DFT results

With HSE06 on r2SCAN geometries, we obtain for an O atom (bonded to 3 In; 3.37 Å from the defect) at an O vacancy holding one H (charge +1; as H on metal; the missing O was bonded to 3 In; nearest metals In at 2.0 Å, In at 2.2 Å, In at 2.3 Å, Ga at 3.2 Å and Zn at 3.6 Å) in amorphous InGaZnO4 of low density (4.75 g/cm³) (remark: such values missed their lab check; a learned potential made the glass) an oxygen-17 quadrupolar coupling C_Q of 6.01 MHz.